DFT results

monoclinic BaBiSb in C2/c | DFT-HSE06 | bulk modulus 41 GPa
tetragonal Hf4CN3 in P4/mmm | DFT-PBEsol | bulk modulus 275 GPa
orthorhombic AlB2PAs2 in Imm2 | DFT-PBEsol | bulk modulus 116 GPa
Mg2MnNi3 in P63/mmc | DFT-r2SCAN | bulk modulus 118 GPa